Simulation summary

With DFT (PBEsol), we obtain for Ga2Al (P4/mmm, #123) a density of states within about 0.2 eV of the Fermi level of 0.422 states/eV per atom and a mean Fermi velocity of 10.96 10⁵ m/s. Calculations on Be2SeTe (I-42d) with SevenNet-l3i5 (machine-learned potential) yield a volume of 20 Å³ per atom. Calculations on a 2D form of Ta2CSb2 (R-3m, #166) (2-layer) with r2SCAN+D3(BJ) yield a computed band gap of 0.0 eV. Calculations on a 2D form of HBiSe2O6 (Cmc21, #36) (3-layer) with HSE12 (remark: doubtful) yield an ionization potential of 6.2 eV.